At the r²SCAN level, BBeNO (R3m, no. 160) shows a density of 3.26 g/cm³, an energy above competing phases of 150 meV/atom and a cohesive energy of 6.43 eV/atom.

At the r²SCAN level, Au2GaInTe4 (I222, no. 23) shows a density of 7.05 g/cm³, an energy above competing phases of 7 meV/atom and a cohesive energy of 2.95 eV/atom.

At the r²SCAN level, AgIn5Rh4 (P3m1, no. 156) shows a density of 9.58 g/cm³, an energy above competing phases of 103 meV/atom, a cohesive energy of 4.00 eV/atom and a states at Fermi level of 0.45 per eV per atom.

According to r²SCAN, Ge3Si4Sr (Cm, no. 8) has a density of 4.08 g/cm³, an energy above competing phases of 160 meV/atom, a cohesive energy of 4.07 eV/atom and a states at Fermi level of 0.14 per eV per atom.

At the r²SCAN level, LiZn2Ge (F-43m) shows a density of 5.78 g/cm³, a cohesive energy of 2.13 eV/atom and a states at Fermi level of 0.275 per eV per atom.

According to rev-vdW-DF2, LiMg2SbP (P21) has a density of 3.20 g/cm³ and an energy above competing phases of 99 meV/atom.

According to r²SCAN+rVV10, As4Ga2MgSi (I212121, no. 24) has a density of 4.47 g/cm³ and a cohesive energy of 3.51 eV/atom.

According to r²SCAN+U, FeLi2O4Rh (Imma, no. 74) has a density of 5.32 g/cm³ and an energy above competing phases of 3 meV/atom.

At the r²SCAN level, TiSiS (P4/nmm) shows a density of 4.02 g/cm³, an energy above competing phases of 40 meV/atom, a cohesive energy of 5.17 eV/atom and a states at Fermi level of 0.22 per eV per atom.

According to r²SCAN+rVV10, α-CdP2 has a density of 4.19 g/cm³, an energy above competing phases of -29 meV/atom and a cohesive energy of 2.99 eV/atom. Experiment gives it a density of 4.19 g/cm³ (α, single crystal, directly measured density).

At the r²SCAN+rVV10 level, InGaS2 (P63mc) shows a density of 4.32 g/cm³, an energy above competing phases of 43 meV/atom and a cohesive energy of 3.66 eV/atom.

At the r²SCAN level, Ba2N9TaW3 (P63/m, no. 176) shows a density of 7.56 g/cm³ and a cohesive energy of 6.13 eV/atom.

According to r²SCAN, C2KN7Na4 (C2/m, no. 12) has a density of 2.24 g/cm³, an energy above competing phases of 2 meV/atom and a cohesive energy of 4.32 eV/atom.

According to PBEsol, Pd2SnSr (R-3m, no. 166) has a density of 7.45 g/cm³, an energy above competing phases of 14 meV/atom and a states at Fermi level of 0.51 per eV per atom.

At the r²SCAN+rVV10 level, O2TlY (R-3m, no. 166) shows a density of 8.10 g/cm³, an energy above competing phases of 91 meV/atom and a cohesive energy of 5.70 eV/atom.

At the r²SCAN level, La8Pt3Te5 (R-3m) shows a density of 7.50 g/cm³, an energy above competing phases of 49 meV/atom, a cohesive energy of 5.32 eV/atom and a states at Fermi level of 0.83 per eV per atom.